Simulation summary

According to rev-vdW-DF2, H2 adsorbed on Al/Ru-terminated RuAl(110) has a change in zero-point vibrational energy (ZPVE) upon adsorption of 0.08 eV, a q_Bader(ads) of -0.08 e, a work function change upon adsorption at one adsorbate per 1.01 nm² of -0.12 eV and a maximum harmonic vibrational wavenumber of the adsorbate of 2181 cm^-1.

According to rev-vdW-DF2, Ni(PF3)4 adspecies on the Al termination of Ni2Al3(10-11) has a change in zero-point vibrational energy (ZPVE) upon adsorption of 0.01 eV, a q_Bader(ads) of -0.17 e, a work function change upon adsorption at one adsorbate per 1.93 nm² of -0.05 eV and a maximum harmonic vibrational wavenumber of the adsorbate of 887 cm^-1.

According to rev-vdW-DF2, CHCNH2 on the (001) face of Al/Cu-terminated η2-CuAl in the b < c < a setting has a change in zero-point vibrational energy (ZPVE) upon adsorption of 0.09 eV, a q_Bader(ads) of -1.48 e, a work function change upon adsorption at one adsorbate per 1.23 nm² of -0.58 eV and a maximum harmonic vibrational wavenumber of the adsorbate of 3516 cm^-1.

According to rev-vdW-DF2, CH2CHNCH2 adsorbed on Al-terminated NiAl(100) has a change in zero-point vibrational energy (ZPVE) upon adsorption of 0.06 eV, a q_Bader(ads) of -1.62 e, a work function change upon adsorption at one adsorbate per 1.0 nm² of -0.35 eV and a maximum harmonic vibrational wavenumber of the adsorbate of 3045 cm^-1.

According to rev-vdW-DF2, adsorbed SiHF3 on Rh(100) (remark: some starts fell apart, so it may be short-lived) has a change in zero-point vibrational energy (ZPVE) upon adsorption of 0.01 eV, a q_Bader(ads) of -0.05 e, a work function change upon adsorption at one adsorbate per 1.16 nm² of -0.51 eV and a maximum harmonic vibrational wavenumber of the adsorbate of 2292 cm^-1.